DFT results

OFR2 predicts that USn in R3̄m has an E_f of 0.08 eV/atom. r2SCAN-L predicts that HfZrSe₂Te₂ in Cm (remark: doubtful: it includes the strain energy of another functional's geometry) has an E_f of -1.23 eV/atom. hybrid DFT (HSE06) predicts that UPO in P4/nmm (remark: doubtful) has an E_f of -2.20 eV/atom. SevenNet-0 (machine-learned potential) gives Ti₃HfO in Pm3̄m an E_f of -1.13 eV/atom.